Simulation summary

According to DFT (r2SCAN), Ba2Pd2Pt (Immm, orthorhombic) has a reflectance at a wavelength of 450 nm of 46 %, a reflectance at a wavelength of 550 nm of 43 %, a reflectance at a wavelength of 633 nm of 44 % and a reflectance at a wavelength of 650 nm of 44 %.